Simulation summary

1. InGaZnO4 (amorphous, low density, 4.75 g/cm³), O atom (bonded to 1 In, 1 Ga and 1 Zn; 3.90 Å from the defect) at an O vacancy holding one H (charge -1; as H on metal; the missing O was bonded to 2 In, 1 Ga and 1 Zn; nearest metals Ga at 1.7 Å, Zn at 2.6 Å, In at 2.6 Å, In at 3.0 Å and Zn at 3.4 Å): LAK on r2SCAN geometries (remark: such values missed their lab check; a learned potential made the glass; it may ionize in a larger cell; metals trap two of the electrons, and in HSE06 such forms are almost never as stable as charge +1; includes a lasting rearrangement of the glass; the sign means little, as η is near 1) C_Q(¹⁷O) 3.54 MHz
2. amorphous In-Ga-Zn-O (In:Ga:Zn = 2:1:1), O atom (bonded to 2 In and 1 Ga; 2.57 Å from the defect) at interstitial H (charge +1; as a hydroxyl; nearest metals Zn at 2.4 Å, Ga at 2.5 Å, In at 2.7 Å, Zn at 2.8 Å and Ga at 3.1 Å): DFT (r2SCAN) (remark: such values missed their lab check; a learned potential made the glass) C_Q(¹⁷O) 3.41 MHz, electric field gradient asymmetry parameter 0.50
3. amorphous In-Ga-Zn-O (In:Ga:Zn = 1:1:2), O atom (bonded to 1 Ga and 2 Zn; 3.12 Å from the defect) at an O vacancy holding one H (charge +1; as H on metal; the missing O was bonded to 1 In, 1 Ga and 2 Zn; nearest metals Zn at 1.6 Å, In at 2.0 Å, Ga at 2.5 Å, Zn at 3.1 Å and Zn at 3.3 Å): DFT (r2SCAN) (remark: such values missed their lab check; a learned potential made the glass; includes a lasting rearrangement of the glass) C_Q(¹⁷O) 6.00 MHz, electric field gradient asymmetry parameter 0.14
4. amorphous In-Ga-Zn-O (In:Ga:Zn = 1:2:1), O atom (bonded to 3 Ga at 1.86 to 1.89 Å), pristine, quenched model 4: HSE06 on r2SCAN geometries (remark: such values missed their lab check; a learned potential made the glass) C_Q(¹⁷O) 6.22 MHz
5. amorphous In-Ga-Zn oxide (In:Ga:Zn = 2:1:3), O atom (bonded to 1 In, 1 Ga and 1 Zn; 2.79 Å from the defect) at an O vacancy holding one H (charge -1; as H on metal; the missing O was bonded to 2 In, 1 Ga and 1 Zn; nearest metals In at 2.1 Å, Zn at 2.1 Å, Ga at 2.1 Å, In at 2.2 Å and Zn at 3.3 Å): LAK on r2SCAN geometries (remark: such values missed their lab check; a learned potential made the glass; metals trap two of the electrons, and in HSE06 such forms are almost never as stable as charge +1; includes a lasting rearrangement of the glass) C_Q(¹⁷O) 4.31 MHz
6. amorphous In-Ga-Zn-O (In:Ga:Zn = 10:1:1), O atom (bonded to 3 In and 1 Zn; 3.32 Å from the defect) at interstitial H (charge -1; as a hydroxyl; nearest metals Ga at 2.4 Å, In at 2.8 Å, In at 3.0 Å, In at 3.1 Å and In at 3.1 Å): HSE06 on r2SCAN geometries (remark: such values missed their lab check; a learned potential made the glass; metals trap two of the electrons, and in HSE06 such forms are almost never as stable as charge +1; includes a lasting rearrangement of the glass) C_Q(¹⁷O) 2.45 MHz
7. amorphous ternary oxide containing gallium and zinc in a mole ratio of 1 to 2, O atom (bonded to 1 Ga and 3 Zn; 3.72 Å from the defect) at interstitial H (charge -1; as H on metal; nearest metals Zn at 1.6 Å, Zn at 1.7 Å, Zn at 2.9 Å, Ga at 3.0 Å and Zn at 3.2 Å): DFT (r2SCAN) (remark: such values missed their lab check; a learned potential made the glass; usually not the lowest form at this charge) C_Q(¹⁷O) -1.69 MHz, electric field gradient asymmetry parameter 0.77
8. amorphous ternary oxide containing indium and zinc in a mole ratio of 1 to 5, O atom (bonded to 1 In and 3 Zn; 3.91 Å from the defect) at an O vacancy (charge +2; the missing O was bonded to 4 Zn; nearest metals Zn at 2.0 Å, Zn at 2.4 Å, Zn at 2.4 Å, Zn at 2.5 Å and Zn at 3.2 Å): HSE06 on r2SCAN geometries (remark: such values missed their lab check; a learned potential made the glass; includes a lasting rearrangement of the glass) C_Q(¹⁷O) 2.33 MHz
9. amorphous ternary oxide containing indium and gallium in a mole ratio of 2 to 1, O atom (bonded to 2 In and 1 Ga; 2.69 Å from the defect) at interstitial H (charge -1; as H on metal; nearest metals Ga at 1.5 Å, Ga at 2.6 Å, Ga at 2.9 Å, In at 2.9 Å and In at 3.3 Å): HSE06 on r2SCAN geometries (remark: such values missed their lab check; a learned potential made the glass; usually not the lowest form at this charge; includes a lasting rearrangement of the glass) C_Q(¹⁷O) 6.06 MHz
10. amorphous In-Zn oxide (In:Zn = 2:1), O atom (bonded to 3 In and 1 Zn at 1.94 to 2.24 Å), defect-free, quenched sample 2: r2SCAN with semicore states (remark: such values missed their lab check; a learned potential made the glass) C_Q(¹⁷O) -1.69 MHz
11. amorphous In-Ga-Zn-O (In:Ga:Zn = 4:2:3), O atom (bonded to 2 In and 1 Ga; 2.71 Å from the defect) at an O vacancy (charge +2; the missing O was bonded to 2 In, 1 Ga and 1 Zn; nearest metals Zn at 2.0 Å, In at 2.2 Å, Ga at 2.3 Å, In at 2.6 Å and Zn at 3.1 Å): DFT (r2SCAN) (remark: such values missed their lab check; a learned potential made the glass) C_Q(¹⁷O) 4.79 MHz, electric field gradient asymmetry parameter 0.73
12. amorphous In-Zn oxide (In:Zn = 1:3), O atom (bonded to 4 Zn; 3.19 Å from the defect) at interstitial H (charge -1; as H on metal; nearest metals Zn at 1.7 Å, Zn at 1.7 Å, Zn at 2.6 Å, Zn at 2.6 Å and Zn at 2.7 Å): DFT (r2SCAN) (remark: such values missed their lab check; a learned potential made the glass; usually not the lowest form at this charge) C_Q(¹⁷O) 1.78 MHz, electric field gradient asymmetry parameter 0.77
13. amorphous form of In2O3, O atom (bonded to 3 In at 2.00 to 2.14 Å), pristine, quenched model 1: LAK on r2SCAN geometries (remark: such values missed their lab check; a learned potential made the glass) C_Q(¹⁷O) 4.80 MHz
14. amorphous In-Ga-Zn-O (In:Ga:Zn = 4:1:1), O atom (bonded to 4 In; 2.74 Å from the defect) at an O vacancy holding one H (charge -1; as H on metal; the missing O was bonded to 3 In and 1 Ga; nearest metals In at 1.6 Å, In at 1.7 Å, In at 2.5 Å, In at 3.3 Å and In at 3.4 Å): LAK on r2SCAN geometries (remark: such values missed their lab check; a learned potential made the glass; it may ionize in a larger cell; metals trap two of the electrons, and in HSE06 such forms are almost never as stable as charge +1) C_Q(¹⁷O) -2.71 MHz
15. amorphous ternary oxide containing gallium and zinc in a mole ratio of 5 to 1, O atom (bonded to 2 Ga; 3.14 Å from the defect) at an O vacancy (charge 0; the missing O was bonded to 3 Ga; nearest metals Ga at 1.5 Å, Ga at 1.6 Å, Ga at 2.2 Å, Ga at 3.4 Å and Ga at 3.7 Å): DFT (r2SCAN) (remark: such values missed their lab check; a learned potential made the glass; the sign means little, as η is near 1) C_Q(¹⁷O) -5.19 MHz, electric field gradient asymmetry parameter 0.90
16. amorphous ternary oxide containing indium and gallium in a mole ratio of 1 to 5, O atom (bonded to 1 In and 2 Ga; 3.12 Å from the defect) at interstitial H (charge -1; as a hydroxyl; nearest metals Ga at 2.5 Å, Ga at 2.5 Å, Ga at 2.7 Å, Ga at 3.0 Å and Ga at 3.1 Å): LAK on r2SCAN geometries (remark: such values missed their lab check; a learned potential made the glass; metals trap two of the electrons, and in HSE06 such forms are almost never as stable as charge +1; includes a lasting rearrangement of the glass; the sign means little, as η is near 1) C_Q(¹⁷O) 4.91 MHz
17. amorphous In-Ga-Zn-O (In:Ga:Zn = 1:3:6), O atom (bonded to 4 Zn; 3.62 Å from the defect) at interstitial H (charge -1; as a hydroxyl; nearest metals Zn at 2.4 Å, Zn at 2.4 Å, Zn at 2.6 Å, Zn at 2.7 Å and In at 2.7 Å): DFT (r2SCAN) (remark: such values missed their lab check; a learned potential made the glass; it may ionize in a larger cell; metals trap two of the electrons, and in HSE06 such forms are almost never as stable as charge +1; the sign means little, as η is near 1) C_Q(¹⁷O) -1.28 MHz, electric field gradient asymmetry parameter 0.95
18. amorphous In-Ga-Zn-O (In:Ga:Zn = 1:3:2), O atom (bonded to 2 Ga and 1 Zn at 1.84 to 1.96 Å), pristine, quenched model 1: r2SCAN with semicore states (remark: such values missed their lab check; a learned potential made the glass; the sign means little, as η is near 1) C_Q(¹⁷O) -2.50 MHz
19. amorphous In-Ga-Zn oxide (In:Ga:Zn = 5:1:6), O atom (bonded to 1 In and 2 Zn; to 2 In and 2 Zn without the defect; 3.41 Å from the defect) at interstitial H (charge -1; as H on metal; nearest metals Zn at 1.6 Å, Zn at 1.7 Å, In at 2.7 Å, In at 3.4 Å and Ga at 3.6 Å): HSE06 on r2SCAN geometries (remark: such values missed their lab check; a learned potential made the glass; usually not the lowest form at this charge; includes a lasting rearrangement of the glass) C_Q(¹⁷O) 3.91 MHz
20. amorphous form of Ga2O3, O atom (bonded to 3 Ga; 2.75 Å from the defect) at an O vacancy holding one H (charge -1; as H on metal; the missing O was bonded to 3 Ga; nearest metals Ga at 1.6 Å, Ga at 1.9 Å, Ga at 2.4 Å, Ga at 3.2 Å and Ga at 3.5 Å): DFT (r2SCAN) (remark: such values missed their lab check; a learned potential made the glass; metals trap two of the electrons, and in HSE06 such forms are almost never as stable as charge +1; the sign means little, as η is near 1) C_Q(¹⁷O) -3.22 MHz, electric field gradient asymmetry parameter 0.96
21. amorphous ternary oxide containing indium and gallium in a mole ratio of 3 to 1, O atom (of a hydroxyl; neighbours In at 2.19 Å (which has 6 O), In at 2.29 Å (6 O), In at 2.33 Å (6 O); H at 0.992 Å; 0.99 Å from the defect) at interstitial H (charge +1; as a hydroxyl; nearest metals In at 2.7 Å, In at 2.8 Å, In at 2.8 Å, In at 3.0 Å and In at 3.0 Å): HSE06 on r2SCAN geometries (remark: such values missed their lab check; a learned potential made the glass; includes a lasting rearrangement of the glass) C_Q(¹⁷O) -4.79 MHz, electric field gradient asymmetry parameter 0.10
22. amorphous ternary oxide containing gallium and zinc in a mole ratio of 1 to 1, O atom (bonded to 3 Zn; 3.37 Å from the defect) at an O vacancy (charge +2; the missing O was bonded to 1 Ga and 3 Zn; nearest metals Zn at 2.0 Å, Zn at 2.3 Å, Zn at 2.5 Å, Ga at 3.2 Å and Ga at 3.2 Å): LAK on r2SCAN geometries (remark: such values missed their lab check; a learned potential made the glass; includes a lasting rearrangement of the glass) C_Q(¹⁷O) 3.61 MHz
23. amorphous ternary oxide containing indium and gallium in a mole ratio of 1 to 1, O atom (bonded to 1 In and 2 Ga at 1.80 to 2.09 Å), pristine, quenched model 1: DFT (r2SCAN) (remark: such values missed their lab check; a learned potential made the glass) C_Q(¹⁷O) 2.96 MHz, electric field gradient asymmetry parameter 0.86
24. amorphous ternary oxide containing indium and zinc in a mole ratio of 1 to 1, O atom (bonded to 2 In and 2 Zn at 2.08 to 2.21 Å), pristine, quenched model 3: LAK on r2SCAN geometries (remark: such values missed their lab check; a learned potential made the glass) C_Q(¹⁷O) 1.42 MHz